When Au$_{2}$ScHgSi$_{2}$ (P$\bar{6}$m2) is calculated with LDA, the volume is 18 Å³ per atom.

When Li$_{3}$SbSe$_{4}$ (P$\bar{4}$3m) is calculated with HSE06, the volume is 32 Å³ per atom.